## low-density non-crystalline SiO$_{2}$, one HF molecule, diffusion bottleneck of a single cell, in an Si13O13 ring, centered 2.92 Å from the closest atom of the guest-free glass, closest contact d(H–O) = 2.60 Å
PBE0-D3(BJ) on r²SCAN+rVV10 geometries results
remark: not checked against measurements; the glass is a bond-switching model; a lower path may be missing
permeation activation energy E$_{P}$ (maximum along the most favorable pathway through the glass, measured from the free gas): -0.17 eV
migration energy E$_{m}$ (deepest site to the peak of the lowest-barrier path across the glass): 0.24 eV